* substrate-free ZrO₂ film with a thickness of 8 cation layers, cut parallel to the (101) plane of the polar Pca21 crystal, polar axis c, with 1 H2O taken up on each face per 37 Å² cell: r2SCAN+rVV10 (remark: not checked against measurements; it may have no barrier to the lower form; only metastable) average bond distance in metal layer 1 counting from the positively polarised surface 2.077 angstrom, average bond distance in metal layer 2 counting from the positively polarised surface 2.140 angstrom, average bond distance in metal layer 3 counting from the positively polarised surface 2.143 angstrom, average bond distance in metal layer 4 counting from the positively polarised surface 2.140 angstrom, average bond distance in metal layer 5 counting from the positively polarised surface 2.135 angstrom, average bond distance in metal layer 6 counting from the positively polarised surface 2.140 angstrom
* substrate-free HfO₂ film with a thickness of 6 cation layers, cut parallel to the (001) plane of the polar Pca21 crystal, polar axis c, at +3% biaxial strain, bare, faces named by its polarization as cut: r2SCAN+rVV10 (remark: not checked against measurements; the film left that phase as it relaxed, and what it became depends on the search) average bond distance in metal layer 1 counting from the positively polarised surface 2.076 angstrom, average bond distance in metal layer 2 counting from the positively polarised surface 2.125 angstrom, average bond distance in metal layer 3 counting from the positively polarised surface 2.130 angstrom, average bond distance in metal layer 4 counting from the positively polarised surface 2.130 angstrom, average bond distance in metal layer 5 counting from the positively polarised surface 2.125 angstrom, average bond distance in metal layer 6 counting from the positively polarised surface 2.076 angstrom